Calculated properties

SrCaLa2Ag2Te6 (Pm) | WC | reciprocal of the direction-averaged inverse hole effective mass: 0.412 m_0
Mg3BN3 (P63/m, #176) | WC | reciprocal of the direction-averaged inverse hole effective mass: 1.934 m_0
Al4GaP4As (Imm2, #44) | PBEsol+D3(BJ) | reciprocal of the direction-averaged inverse hole effective mass: 0.377 m_0
Cs2AsPS6 (Imm2, #44) | MS1 | reciprocal of the direction-averaged inverse hole effective mass: 2.004 m_0 | formation energy referenced to the Immm phases of CsPS3 and CsAsS3: 1.092 meV atom⁻¹
GeBiTe3 (P-31m, #162) | r2SCAN+D3(BJ)-ATM | reciprocal of the direction-averaged inverse hole effective mass: 0.457 m_0
CdAt2 (R-3m, #166), two-dimensional (2D) nanosheet, layer count 1 | TASK | reciprocal of the direction-averaged inverse hole effective mass: 0.588 m_0
Au2Rb2SeTe (Amm2, #38) | LDA | reciprocal of the direction-averaged inverse hole effective mass: 0.723 m_0
H2AlCl5 (P1, #1) | rev-vdW-DF2 (remark: doubtful) | reciprocal of the direction-averaged inverse hole effective mass: 4.465 m_0
SnZn3Si2O9 (C2, #5) | PBEsol (remark: doubtful) | reciprocal of the direction-averaged inverse hole effective mass: 1.932 m_0
CuS2C2O6F6 (P-1, #2) | r2SCAN+D3(BJ) | reciprocal of the direction-averaged inverse hole effective mass: 3.748 m_0 | largest local magnetic moment (spin contribution): 0.756 Bohr magnetons
CdSn2I6 (C2/m) | rVV10 | reciprocal of the direction-averaged inverse hole effective mass: 0.677 m_0 | G_Hill: 7.65 GPa | Young's modulus E in the Hill approximation: 20.05 GPa | νH: 0.310
SnZr2Hf2S10 (C2/m, #12), two-dimensional (2D) nanosheet, 2-layer | r2SCAN | reciprocal of the direction-averaged inverse hole effective mass: 0.433 m_0
K2Na2Ag2SbBi (Pm, #6) | LDA | reciprocal of the direction-averaged inverse hole effective mass: 0.598 m_0 | formation energy referenced to the Amm2 phases of Na4Ag2SbBi and K4Ag2SbBi: 26.71 meV atom⁻¹
ZnAgCuBr4 (P222, #16) | HSE06 | reciprocal of the direction-averaged inverse hole effective mass: 1.096 m_0 | formation energy referenced to the P-42m phases of Cu2ZnBr4 and Ag2ZnBr4: 2.432 meV atom⁻¹
RaBiO2I (Cmcm) | PBEsol | reciprocal of the direction-averaged inverse hole effective mass: 2.919 m_0 | G_Hill: 16.44 GPa | Young's modulus E in the Hill approximation: 42.64 GPa | νH: 0.297 | longitudinal sound speed in the polycrystalline material: 2.731 km s⁻¹
TlBeSbCl6 (P3, #143), two-dimensional (2D) nanosheet, 2-layer | rev-vdW-DF2 | reciprocal of the direction-averaged inverse hole effective mass: 5.614 m_0